Calculations on a C atom (in C2H5S; bonded to 2 H, C and S) of reacted EtSH (split into C2H5S (on W) and H (on W)) on half-monolayer (2×1) phase of O in triply coordinated sites on W(110) (adsorption density 0.88 nm⁻²) with r²SCAN on r²SCAN+rVV10 geometries (remark: other products may be lower) yield a Bader charge on C in the ground state of -0.07 e, a C Bader charge (core-hole state, incl. hole charge) of -1.05 e and an increase in the adsorbate's Bader electron population with the core hole (an overestimate of the charge transfer) of 0.69. Calculations on C interstitial migration in vanadium disilicide (P6_222) (C surrounded by 2 Si and 2 V at the rate-determining saddle point for three-dimensional diffusion) with r²SCAN yield a net Bader charge of carbon of -2.03 e and a QTAIM atomic basin volume of C of 11.2 Å³. With r²SCAN on r²SCAN+rVV10 geometries, we obtain for a C atom (bonded to O, and to 3 Co of the surface) of intact adsorbed CO on bare Co(0001) (coverage 1.19 per nm²) a Bader charge on C in the ground state of 0.59 e, a C Bader charge (core-hole state, incl. hole charge) of -0.07 e, a local spin moment m_s(C) in the ground state of -0.05 μB, a site-resolved C spin moment after core-hole creation of -0.14 μB and an increase in the adsorbate's Bader electron population with the core hole (an overestimate of the charge transfer) of 1.10. Calculations on a C atom (bonded to H, O and 2 C; C-O 1.42 Å, C-C 1.52 Å) of intact adsorbed Ti(OiPr)4 on clean Cu(111) surface (adsorption density 0.67 nm⁻²) with r²SCAN on r²SCAN+rVV10 geometries yield a Bader charge on C in the ground state of 0.53 e.